Computed values

crystal & space group & case & theory & density of states N(E) averaged over approximately E$_F$ ± 0.4 eV [states/eV per atom] \\
\hline
Rh$_4$ZrLa$_2$Sb$_3$ & P$\bar{4}$m2, No. 115 & Bi incorporated on the Sb sublattice (5-fold site), 1 in every 9 substituted & HISS & 0.432 \\
ZrTiCSe & P-6m2 & - & OFR2 & 0.297 \\